compound & symmetry & functional & result \\
\hline
monoclinic CdCuNa2F6 & #14 & r²SCAN+U & average Na Bader charge 0.91 e; average Cu Bader charge 1.44 e; average Cd Bader charge 1.49 e; average F Bader charge -0.79 e \\
tavorite-type NaFeSO4F & - & r²SCAN+U & average Na Bader charge 0.91 e; average Fe Bader charge 1.59 e; average S Bader charge 4.07 e; average O Bader charge -1.44 e; average F Bader charge -0.80 e \\
monoclinic Mo3Er2Si4 & #14 & r2SCAN & average Er Bader charge 1.47 e; average Mo Bader charge 0.19 e; average Si Bader charge -0.88 e \\
tetragonal AgNi2La5 & #140 & r2SCAN & average La Bader charge 0.91 e; average Ni Bader charge -1.47 e; average Ag Bader charge -1.62 e \\